Computed values

- tetradymite-type Sb2SeTe2, free-standing 2D crystal, thickness of 2 layers: PBE+D3 E_vac − E_CBM 4.3 eV
- In3GaTe2Se2 (No. 156), neutral Ga-on-Te antisite (next to 3 In), relative to the pure elements, supercell of 32 atoms: SevenNet-l3i5+D3(BJ) (machine-learned potential) defect formation energy 1.5 eV
- rock-salt scandium(III) nitride: RPBE calculated E_gap 0.0 eV; vs experiment: band gap = 0.9 eV
- (010)-oriented Ta3CN2 surface (No. 44), slab thickness = 13.5 Å: r²SCAN (remark: doubtful: it includes the strain energy of another functional's geometry) E_surf 3.7 J m⁻²
- (110)-oriented Ti2HfCN2 surface (No. 139), slab thickness = 8.9 Å: GGA-PBE E_surf 1.2 J m⁻²
- Cd5SSe4 (No. 44), neutral S-on-Se antisite (site 2 of 2), relative to the pure elements, supercell of 30 atoms: r2SCAN+D3(BJ)-ATM (remark: doubtful: it includes the strain energy of another functional's geometry) defect formation energy -0.2 eV
- silver antimony diselenide (No. 123): r²SCAN length of lattice vector a 4.084 angstrom, c-axis length 5.639 angstrom, mass density 6.843 g/cm^3, mean nearest-neighbour distance 2.820 angstrom, mean Se–neighbor distance (6 nearest neighbors) 2.865 angstrom; vs experiment: AgSbSe2 (halite, Fm-3m): density = 6.6 g/cm³
- InGa3As2Sb2 (No. 42): GGA-PBE G_Hill 29.47 GPa, aggregate Young's modulus Y (VRH) 73.53 GPa, Γ-point frequency of the computational cell's topmost phonon branch 227.7 1/cm, ΔE_mix vs. P-4m2 In2AsSb and P-4m2 Ga2AsSb 8.584 meV/atom, Poisson's ratio (Voigt–Reuss–Hill average) 0.248, empirical-model Hv 4.450 GPa